DFT results

## Pd$_{2}$GeSi in Pmn2$_{1}$, +1.5% biaxial strain in the (001) plane, other dimensions held
LDA results
calculated band gap: 0.0 eV

## SnBiSbTe$_{4}$ in R3m
rev-vdW-DF2 results
calculated band gap: 0.2 eV